Formula  System  Functional  Remark  Total spin magnetisation in charge state 0 [μB]  F–Ga bond length, the shortest bond of the F atom, in charge state 0 [Å]  q_IAO(F), charge state 0 [e]
an As vacancy with added F near the interface of Al2O3 on cation-terminated In0.5Ga0.5As(001)  2.0 Å into the In0.5Ga0.5As from interface 1, the upper cation-terminated (001) face of In0.5Ga0.5As against Al2O3  HSE  one site in one model  0.00  1.868  -0.53